First-principles data

Q: What does r²SCAN give for As6Ca5Si2 (Pbam)?
A: The electric field gradient V_zz at Si is -1.27 ×10²¹ V/m² and the asymmetry parameter of the electric field gradient at Si is 0.81.

Task: estimate the r²SCAN+rVV10 result for the lanthanum tin selenide La6SnSe5 (C2/m).
Answer: maximum ρλ over the transport axes 23.0 ×10⁻¹⁶ Ω m²

Task: estimate the r²SCAN result for CaFO4Ru (C2/m).
Answer: avg. Bader charge (Ca) 1.67 e, avg. Bader charge (Ru) 2.32 e, avg. Bader charge (O) -0.79 e and avg. Bader charge (F) -0.81 e

Q: What does HSE06 give for Sr2ScGaO5 (Ima2)?
A: The calculated band gap is 4.51 eV.

Q: What does r²SCAN give for the Mn-Ni-Ru-Zn compound MnNiRuZn (P4mm)?
A: The average interband dielectric loss factor ε″ over the 800–2500 nm band is 37.

Q: What does r²SCAN give for the Mg-Rh-Bi compound MgRhBi (F-43m)?
A: The nearest-neighbour Mg–Rh distance is 2.75 Å and the nearest-neighbour Rh–Bi distance is 2.75 Å.

Task: estimate the r²SCAN+rVV10 result for potassium hydrogen oxalate (P21/c).
Answer: energy above the convex hull 82 meV per atom, cohesive energy 5.18 eV per atom and density 2.21 g/cc

Task: estimate the r²SCAN result for the cesium lutetium fluoride CsLuF4 (Cmcm).
Answer: energy above the convex hull 35 meV per atom, cohesive energy 5.33 eV per atom and density 4.99 g/cc

Q: What does r²SCAN+rVV10 give for Br2Rh2SSe (Cm)?
A: The nearest-neighbour Rh–S distance is 2.31 Å, the nearest-neighbour Rh–Se distance is 2.40 Å and the nearest-neighbour Rh–Br distance is 2.59 Å.

Q: What does r²SCAN+U give for rutile-type nickel fluoride?
A: The calculated minimum vertical gap between the valence and conduction bands is 4.77 eV.
In experiments on it, the band gap is 9.0 eV.

Q: What does r²SCAN give for the Hf-Pd-In compound HfPd9In2 (P4/mmm)?
A: The density of states at the Fermi level with spin-orbit coupling is 0.46 per eV per atom.

Q: What does r²SCAN+rVV10 give for HgInPSe (R3m)?
A: The G-modulus is 22.8 GPa, the E-modulus is 61.0 GPa, the Poisson's ratio is 0.34, the density is 6.54 g/cc, the modulus of hydrostatic compression is 61.5 GPa and the A^U is 0.99.

Q: What does r²SCAN+U give for the rubidium manganese uranium oxide Rb2MnU3O12 (R-3m)?
A: The electric field gradient V_zz at Rb is 0.33 ×10²¹ V/m², the asymmetry parameter of the electric field gradient at Rb is 0.00, the Rb NQCC (absolute value) is 1.07 MHz, the maximum rubidium nuclear quadrupole resonance (NQR) frequency is 0.537 MHz, the electric field gradient V_zz at Mn is 0.44 ×10²¹ V/m² and the asymmetry parameter of the electric field gradient at Mn is 0.02.

Q: What does r²SCAN+U give for the calcium molybdenum oxide CaMo2O4 (Cm)?
A: The calculated band gap is 2.53 eV.

Task: estimate the r²SCAN result for the francium lithium fluoride Fr2LiF3 (C2/m).
Answer: avg. Bader charge (Fr) 0.91 e, avg. Bader charge (Li) 0.90 e and avg. Bader charge (F) -0.91 e

Task: estimate the r²SCAN+rVV10 result for the potassium bismuth scandium telluride K3Bi2ScTe6 (C2/m).
Answer: effective mass of electrons 0.72 mₑ

Q: What does r²SCAN give for the Zr-Ni compound Zr9Ni11 (I4/m)?
A: The imaginary dielectric function ε_2 (interband only) at 0.5 eV is 92, the imaginary dielectric function ε_2 (interband only) at 0.75 eV is 56, the imaginary dielectric function ε_2 (interband only) at 1 eV is 39, the imaginary dielectric function ε_2 (interband only) at 1.25 eV is 28, the imaginary dielectric function ε_2 (interband only) at 1.5 eV is 23 and the imaginary dielectric function ε_2 (interband only) at 2 eV is 20.

Task: estimate the r²SCAN result for the Ca-In-Ga compound CaIn5Ga (P4/mmm).
Answer: average volume per atom 25.8 Å^3/atom

Q: What does r²SCAN shifted to the HSE06 gap give for low-temperature argyrodite AsILi6S5?
A: The principal refractive index at 589 nm (5° from a) is 2.10, the refractive index approximately perpendicular to (001) at a wavelength of 589 nm is 2.11 and the refractive index along the b axis at 589 nm is 2.12.

Task: estimate the r²SCAN+rVV10 result for the rubidium lithium lead bromide RbLiPb2Br6 (R3).
Answer: valence-band separation E_v1 − E_v2 0.81 eV

Q: What does r²SCAN+rVV10 give for MnS3SbTl (P21/m)?
A: The effective mass of electrons is 0.60 mₑ.

Q: What does r²SCAN+rVV10 give for TlRhNpSe3 (Cmcm)?
A: The g(E_F) is 0.49 per eV per atom.

Q: What does r²SCAN give for the La-Co-Ir-Au compound La8CoIrAu2 (P2/m)?
A: The nearest-neighbour La–Co distance is 2.48 Å, the nearest-neighbour La–Ir distance is 2.71 Å and the nearest-neighbour La–Au distance is 3.05 Å.

Q: What does r²SCAN give for the Co-Be compound CoBe2 (Cmcm)?
A: The 3d orbital population per Co atom (occupied states) is 7.9 and the normalized first moment of the occupied Co 3d projected density of states about E_F is -1.63 eV.

Q: What does r²SCAN give for the copper silicide Cu5Si2 (Cmcm)?
A: The avg. Bader charge (Cu) is -0.04 e and the avg. Bader charge (Si) is 0.11 e.

Task: estimate the r²SCAN+rVV10 result for the La-Ni-Bi compound La4Ni3Bi8 (P-4m2).
Answer: volume-normalized absorption cross section of a small nanosphere in water (400–700 nm) 19 μm²/μm³ and volume-normalized absorption cross section of a small nanosphere in water (700–1350 nm) 6.5 μm²/μm³

Task: estimate the r²SCAN result for PtAuF6 (C2/c).
Answer: effective mass of electrons 18.00 mₑ

Q: What does r²SCAN give for Mg3RhSn (Cmcm)?
A: The imaginary dielectric function ε_2 (interband only) at 0.5 eV is 47, the imaginary dielectric function ε_2 (interband only) at 0.75 eV is 29, the imaginary dielectric function ε_2 (interband only) at 1 eV is 27, the imaginary dielectric function ε_2 (interband only) at 1.25 eV is 23, the imaginary dielectric function ε_2 (interband only) at 1.5 eV is 19 and the imaginary dielectric function ε_2 (interband only) at 2 eV is 17.

Task: estimate the r²SCAN result for the Ba-Mg-In compound Ba2MgIn3 (Cm).
Answer: nearest-neighbour spacing d(In–In) 3.02 Å, nearest-neighbour Mg–In distance 3.02 Å and nearest-neighbour Ba–In distance 3.56 Å

Q: What does r²SCAN+U+rVV10 give for Tutton's salt (NH4)2Co(SO4)2·6H2O?
A: The m(Co) is 2.65 μ_B.

Q: What does r²SCAN give for the Fe-Zn-Ga compound Fe2ZnGa (P4/mmm)?
A: The net magnetization is 0.00 Bohr magnetons per atom.

Q: What does r²SCAN+U give for CoCuO7P2 (P1)?
A: The enthalpy of formation is -2.00 eV per atom.